Crystal, Symmetry, System, Functional, Formation energy per atom [eV atom⁻¹]
monoclinic ordered InSe0.5S0.5, Cm, "isolated sheet, layer count 1", PBE+D3(BJ), -0.5
orthorhombic Ag8Rb2Se3Te3, Pmm2, -, DFT (PBEsol), -0.3
In4GaP5, R3m, -, r2SCAN+D3(BJ)-ATM, -0.4
trigonal As2GaIn2Sb, P3m1, -, SevenNet-l3i5 (machine-learned potential), -0.2
hexagonal C2TiW, P-6m2, -, SevenNet-0 (machine-learned potential), -0.3
vacancy-ordered double perovskite Cl6Cs2Sn, -, -, MACE-MPA-0 (machine-learned potential), -1.7
rhombohedral HfS6Sn2, R-3, -, PET-OMat-S+D3(BJ) (machine-learned potential), -0.9
monoclinic ordered Sc0.6In0.4N, C2/m, -, r2SCAN meta-GGA, -1.3
orthorhombic Al2As2InSb, Imm2, -, PET-OMat-S+D3(BJ) (machine-learned potential), -0.2
orthorhombic As2Ga3InPSb, Pmm2, -, MACE-MPA-0 (machine-learned potential), -0.3
orthorhombic CoNiSi2, Pmn2_1, -, PET-OMat-S (machine-learned potential), -0.5
orthorhombic Fe5Ni, Cmmm, -, DFT (PBE), 0.0